Sc2Co3Ge5 in Cmc21 by isotropic Eliashberg theory in r2SCAN -> superconducting temperature by isotropic Eliashberg theory in r2SCAN 0.5 K